[r2SCAN with the gap of HSE06, with independent particles] IrSiTe₃ in R3̄: film's extinction coefficient k at 365 nm = 2.14, film's refractive index n at 365 nm = 3.93
[r2SCAN+U with the gap of HSE06, with independent particles] GaCu₂La₃O₉ in P3̄c1: film's extinction coefficient k at 365 nm = 1.92, film's refractive index n at 365 nm = 1.95
[r2SCAN, with independent particles] W5NiIr4 in P4/m: film's extinction coefficient k at 365 nm = 3.54, film's refractive index n at 365 nm = 3.31
[r2SCAN, with independent particles] BiGa₃InSb₃ in R3m: film's extinction coefficient k at 365 nm = 2.58, film's refractive index n at 365 nm = 3.95
[r2SCAN, with independent particles] W2ReC3 in P-6m2: film's extinction coefficient k at 365 nm = 2.56, film's refractive index n at 365 nm = 3.95
[r2SCAN with the gap of HSE06, with independent particles] Ti₄Sc₂O₁₁ in C2/c: film's extinction coefficient k at 365 nm = 0.00, film's refractive index n at 365 nm = 2.59
[r2SCAN+U with the gap of HSE06, with independent particles] CuAg₂O₄ in Pc: film's extinction coefficient k at 365 nm = 1.90, film's refractive index n at 365 nm = 3.40
[r2SCAN with the gap of HSE06, with independent particles] RhSeBr in R3m: film's extinction coefficient k at 365 nm = 2.03, film's refractive index n at 365 nm = 3.42
[r2SCAN+rVV10, with independent particles] Ga8Bi3Sb5 in P1: film's extinction coefficient k at 365 nm = 2.48, film's refractive index n at 365 nm = 4.05
[r2SCAN+rVV10, with independent particles] ThTc3C in Pm-3m: film's extinction coefficient k at 365 nm = 2.48, film's refractive index n at 365 nm = 3.91
[r2SCAN, with independent particles] GaPtTa in P6₃/mmc: film's extinction coefficient k at 365 nm = 2.47, film's refractive index n at 365 nm = 2.49
[r2SCAN+rVV10 with the gap of HSE06, with independent particles] Li3AgPb2Te4 in P3m1: film's extinction coefficient k at 365 nm = 2.45, film's refractive index n at 365 nm = 4.08
[r2SCAN with the gap of HSE06, with independent particles] ScCoTe in F4̄3m: film's extinction coefficient k at 365 nm = 2.75, film's refractive index n at 365 nm = 3.98
[r2SCAN with the gap of HSE06, with independent particles] NiScAs in F4̄3m: film's extinction coefficient k at 365 nm = 2.18, film's refractive index n at 365 nm = 3.53
[r2SCAN, with independent particles] ordered W₀.₅Mo₀.₅Si₂ in P4/mmm: film's extinction coefficient k at 365 nm = 2.41, film's refractive index n at 365 nm = 4.57
[r2SCAN+rVV10, with independent particles] RhAsSe in Pmn2₁: film's extinction coefficient k at 365 nm = 2.90, film's refractive index n at 365 nm = 3.51